| formula | case | theory | remark | result |
|---|---|---|---|---|
| amorphous InGaZnO4 (a-InGaZnO4) | O atom (bonded to 1 Ga and 2 Zn; 3.56 Å from the defect) at interstitial H (charge -1; as a hydroxyl; nearest metals Zn at 2.6 Å, Zn at 2.7 Å, In at 2.7 Å, In at 2.9 Å and Zn at 3.4 Å) | HSE06 on r²SCAN geometries | such values missed their lab check; a learned potential made the glass; it may ionize in a larger cell; metals trap two of the electrons, and in HSE06 such forms are almost never as stable as charge +1 | ¹⁷O quadrupole coupling constant (C_Q) -3.50 MHz |
| amorphous In-Ga-Zn-O (In:Ga:Zn = 3:1:2) | O atom (bonded to 1 In, 1 Ga and 1 Zn at 1.80 to 2.04 Å), melt-quench model no. 7, without defects | LAK on r²SCAN geometries | such values missed their lab check; a learned potential made the glass | ¹⁷O quadrupole coupling constant (C_Q) 5.16 MHz |
| a-InGaO (In:Ga = 1:5) | O atom (bonded to 1 In and 2 Ga; 2.64 Å from the defect) at interstitial H (charge -1; as H on metal; nearest metals Ga at 1.7 Å, In at 2.3 Å, Ga at 2.5 Å, In at 2.8 Å and In at 3.1 Å) | HSE06 on r²SCAN geometries | such values missed their lab check; a learned potential made the glass; usually not the lowest form at this charge | ¹⁷O quadrupole coupling constant (C_Q) 4.26 MHz |
| amorphous In-Ga-Zn-O (In:Ga:Zn = 1:3:6) | O atom (bonded to 1 In, 1 Ga and 2 Zn; 3.46 Å from the defect) at an O vacancy (charge 0; the missing O was bonded to 2 Ga and 1 Zn; nearest metals Ga at 1.3 Å, Ga at 1.7 Å, Zn at 2.3 Å, Ga at 3.1 Å and Zn at 3.1 Å) | HSE06 on r²SCAN geometries | such values missed their lab check; a learned potential made the glass | ¹⁷O quadrupole coupling constant (C_Q) -2.59 MHz |
| a-InZnO (In:Zn = 1:1) | O atom (of a hydroxyl; neighbours In at 2.16 Å (which has 6 O), In at 2.18 Å (5 O); H at 0.986 Å; 0.99 Å from the defect) at interstitial H (charge -1; as a hydroxyl; nearest metals In at 2.6 Å, In at 2.6 Å, Zn at 2.7 Å, In at 2.7 Å and In at 2.9 Å) | LAK on r²SCAN geometries | such values missed their lab check; a learned potential made the glass; it may ionize in a larger cell; metals trap two of the electrons, and in HSE06 such forms are almost never as stable as charge +1 | ¹⁷O quadrupole coupling constant (C_Q) 6.85 MHz; EFG tensor asymmetry 0.58 |
| amorphous In-Ga oxide (In:Ga = 2:1) | O atom (bonded to 4 In at 2.08 to 2.55 Å), defect-free, quenched sample 1 | HSE06 on r²SCAN geometries | such values missed their lab check; a learned potential made the glass | ¹⁷O quadrupole coupling constant (C_Q) -1.63 MHz |
| a-InGaO (In:Ga = 3:1) | O atom (bonded to 1 In and 2 Ga; 2.76 Å from the defect) at interstitial H (charge -1; as a hydroxyl; nearest metals Ga at 2.5 Å, Ga at 2.5 Å, In at 2.5 Å, In at 2.6 Å and In at 2.7 Å) | r²SCAN | such values missed their lab check; a learned potential made the glass; metals trap two of the electrons, and in HSE06 such forms are almost never as stable as charge +1 | ¹⁷O quadrupole coupling constant (C_Q) 5.75 MHz; EFG tensor asymmetry 0.55 |
| amorphous In-Ga-Zn-O (In:Ga:Zn = 2:1:2) | O atom (bonded to 3 In and 1 Zn at 2.11 to 2.22 Å), melt-quench model no. 3, without defects | HSE06 on r²SCAN geometries | such values missed their lab check; a learned potential made the glass | ¹⁷O quadrupole coupling constant (C_Q) 3.50 MHz |
| amorphous In-Ga-Zn-O (In:Ga:Zn = 1:3:2) | O atom (bonded to 2 Ga and 1 Zn; 3.10 Å from the defect) at an O vacancy holding one H (charge -1; as H on metal; the missing O was bonded to 2 Ga and 1 Zn; nearest metals Zn at 1.2 Å, Ga at 1.8 Å, Ga at 2.2 Å, Zn at 3.1 Å and Zn at 3.6 Å) | HSE06 on r²SCAN geometries | such values missed their lab check; a learned potential made the glass; metals trap two of the electrons, and in HSE06 such forms are almost never as stable as charge +1; includes a lasting rearrangement of the glass | ¹⁷O quadrupole coupling constant (C_Q) 4.25 MHz |
| a-InZnO (In:Zn = 1:3) | O atom (bonded to 2 In and 2 Zn; 2.34 Å from the defect) at interstitial H (charge -1; as H on metal; nearest metals Zn at 1.6 Å, Zn at 1.7 Å, In at 2.7 Å, Zn at 2.7 Å and In at 2.8 Å) | r²SCAN | such values missed their lab check; a learned potential made the glass; usually not the lowest form at this charge | ¹⁷O quadrupole coupling constant (C_Q) 1.58 MHz; EFG tensor asymmetry 0.20 |
| amorphous In-Zn oxide (In:Zn = 1:2) | O atom (bonded to 1 In and 3 Zn; 2.81 Å from the defect) at an O vacancy holding one H (charge +1; as H on metal; the missing O was bonded to 2 In and 2 Zn; nearest metals Zn at 2.0 Å, Zn at 2.1 Å, In at 2.1 Å, In at 2.4 Å and Zn at 3.4 Å) | LAK on r²SCAN geometries | such values missed their lab check; a learned potential made the glass | ¹⁷O quadrupole coupling constant (C_Q) -2.33 MHz |
| amorphous In-Ga-Zn-O (In:Ga:Zn = 1:1:2) | O atom (bonded to 2 Ga and 1 Zn; 3.12 Å from the defect) (the higher in coupling of 2 such) at an O vacancy (charge +2; the missing O was bonded to 1 In and 2 Ga; nearest metals In at 2.2 Å, Ga at 3.0 Å, Ga at 3.0 Å, Zn at 3.1 Å and Ga at 3.4 Å) | r²SCAN | such values missed their lab check; a learned potential made the glass | ¹⁷O quadrupole coupling constant (C_Q) 4.24 MHz; EFG tensor asymmetry 0.61 |
| amorphous In-Ga-Zn oxide (In:Ga:Zn = 2:3:1) | O atom (bonded to 2 In and 1 Ga; 2.24 Å from the defect) at an O vacancy holding two H (charge 0; as two H on metals; the missing O was bonded to 2 In, 1 Ga and 1 Zn; nearest metals In at 1.8 Å, Ga at 2.1 Å, Zn at 2.4 Å, In at 2.4 Å and In at 3.4 Å) | r²SCAN | such values missed their lab check; a learned potential made the glass | ¹⁷O quadrupole coupling constant (C_Q) 5.03 MHz; EFG tensor asymmetry 0.54 |
| amorphous In-Ga oxide (In:Ga = 1:1) | O atom (bonded to 1 In and 2 Ga; to 2 In and 2 Ga without the defect; 3.54 Å from the defect) at an O vacancy holding two H (charge 0; as two H on metals; the missing O was bonded to 1 In and 2 Ga; nearest metals Ga at 1.8 Å, In at 2.1 Å, Ga at 2.9 Å, Ga at 3.0 Å and Ga at 3.3 Å) | HSE06 on r²SCAN geometries | such values missed their lab check; a learned potential made the glass; includes a lasting rearrangement of the glass | ¹⁷O quadrupole coupling constant (C_Q) 4.87 MHz |
| amorphous In-Ga-Zn-O (In:Ga:Zn = 2:1:1) | O atom (bonded to 2 In and 2 Zn at 1.98 to 2.15 Å), melt-quench model no. 2, without defects | LAK on r²SCAN geometries | such values missed their lab check; a learned potential made the glass | ¹⁷O quadrupole coupling constant (C_Q) -1.32 MHz |
| a-InGaO (In:Ga = 1:2) | O atom (bonded to 1 In and 3 Ga; to 3 Ga without the defect; 3.36 Å from the defect) at an O vacancy (charge 0; the missing O was bonded to 1 In and 3 Ga; nearest metals In at 1.8 Å, Ga at 1.9 Å, Ga at 2.3 Å, Ga at 2.3 Å and Ga at 3.2 Å) | HSE06 on r²SCAN geometries | such values missed their lab check; a learned potential made the glass | ¹⁷O quadrupole coupling constant (C_Q) 2.40 MHz |